Computed values

Within r2SCAN+rVV10 with HSE06 band edges, I-42d AgInSe2(110) on I41/amd CaCrO4(101) is found to have a valence band offset of AgInSe2 with respect to CaCrO4 of 2.78 eV and a conduction band offset of AgInSe2 with respect to CaCrO4 of 0.10 eV.
the tetragonal AgInSe2(110)/chalcopyrite AgAlTe2(110) interface was studied in HSE06 (remark: not checked against measurements), where its valence band offset of AgInSe2 with respect to AgAlTe2 equals -0.38 eV and its conduction band offset of AgInSe2 with respect to AgAlTe2 equals -1.46 eV.